Simulation summary

Compound  Symmetry  System  Functional  Result
Sr3RuO6  C2/m  -1.5% strain along [100], no Poisson relaxation  r2SCAN  average nearest-neighbor distance ⟨dNN⟩ 2.084 Å; shortest bond length from Sr to its first coordination sphere 2.395 Å; maximum first-shell bond length around strontium 2.560 Å
CaGa4O7  C2/c  +4.5% shear strain between [100] and [010]  r2SCAN  average nearest-neighbor distance ⟨dNN⟩ 1.872 Å; shortest bond length from O to its first coordination sphere 1.806 Å; maximum first-shell bond length around oxygen 1.894 Å
Mn2Co3Pt4Ni3  P2/m  +4.5% equibiaxial strain in (001), other strain components zero  PBEsol  average nearest-neighbor distance ⟨dNN⟩ 2.617 Å; shortest bond length from Ni to its first coordination sphere 2.605 Å; maximum first-shell bond length around nickel 2.775 Å
VSn2O6  P42/mnm  on the lattice of MoSn2O6  r2SCAN  average nearest-neighbor distance ⟨dNN⟩ 1.999 Å; avg. NN distance at the V site (6 neighbors) 1.977 Å
Ba5Sn  P4/mmm  in the unit cell of Ba5Ga  r2SCAN  average nearest-neighbor distance ⟨dNN⟩ 3.898 Å; avg. NN distance at the Sn site (8 neighbors) 3.574 Å
Mn3FeHg2Al2  Fmmm  on the lattice of Mn3FeZn2Al2  PBEsol  average nearest-neighbor distance ⟨dNN⟩ 2.586 Å; avg. NN distance at the Hg site (12 neighbors) 2.610 Å
GePtS3Se  Pm  in the unit cell of ZrPtS3Se  r²SCAN+rVV10  average nearest-neighbor distance ⟨dNN⟩ 2.391 Å; avg. NN distance at the Ge site (8 neighbors) 2.714 Å
AgCu2PSe4  P-42m  in the unit cell of AgCu2VSe4  PBEsol  average nearest-neighbor distance ⟨dNN⟩ 2.451 Å; avg. NN distance at the P site (4 neighbors) 2.516 Å